Simulation summary

When tetragonal CuGaI4 (I-4, #82) (pressurized to 2 GPa) is calculated with DFT-PBEsol, the frequency of the lowest Γ-point optical mode (negative values denote imaginary frequencies) is 48.55 cm⁻¹.